Computed values

PBEsol predicts that Hf$_{3}$VFe$_{8}$ in R3m (remark: doubtful) has a DOS within ~0.4 eV of E$_{F}$ of 1.092 states/eV per atom, an electron spin polarization in an energy window around E$_{F}$ of -16.10 % and a highest spin moment of any atom of 1.729 Bohr magnetons.
PET-OMat-S (machine-learned potential) gives InNaS in R-3m a lowest zone-center optical phonon frequency (negative if imaginary) of -124.0 cm⁻¹.
MACE-MPA-0 (machine-learned potential) gives Ti$_{2}$Ta$_{2}$Ru$_{2}$Co$_{3}$Ni$_{3}$ in R3m a volume per atom of 13.4 Å³/atom.
MS2 predicts that BaSrRhH$_{5}$ in Imm2 (uniaxial strain ε = +1.2% along [100]) has an average electron effective mass of 0.72 m₀.
PBEsol gives PbCd$_{2}$SeTe$_{2}$ in P3m1 (remark: without LO-TO splitting) an ω$_{max}$(Γ) of 181 cm⁻¹.
PBEsol gives KSrCO$_{3}$F in P$\bar{6}$m2 (-2% isotropic strain within the (0001) plane) a strain energy of 5.878 meV per atom and a direction-averaged in-plane stress σ$_{ip}$ (positive for tension) of -2.760 GPa.
HSE06+D3 gives C$_{14}$H$_{8}$S$_{2}$ in P2$_{1}$/c a theoretical direct band gap of 3.505 eV and a hole eff. mass (directional harmonic avg.) of 2.934 m₀.
HSE06 predicts that W$_{2}$V$_{2}$STe$_{7}$ in P3m1 (-2% isotropic strain within the (0001) plane) has a magnetization M of 0.17 μB per atom.
PBEsol predicts that ordered In$_{0.6}$Al$_{0.4}$Sb in C2/m has a DOS within ~0.2 eV of E$_{F}$ of 0.552 states/eV per atom.
MS2 predicts that Y$_{3}$PdZn$_{2}$ in P4/mmm has a DOS within ~0.2 eV of E$_{F}$ of 0.679 states/eV per atom.
LDA predicts that PdPtAu7 in P-31m (remark: doubtful: it includes the strain energy of another functional's geometry) has a formation enthalpy of 0.01 eV atom⁻¹.
r2SCAN+D3(BJ)-ATM predicts that C12H8AgN5O3 in C2 (under 4 GPa) has a theoretical direct band gap of 1.646 eV.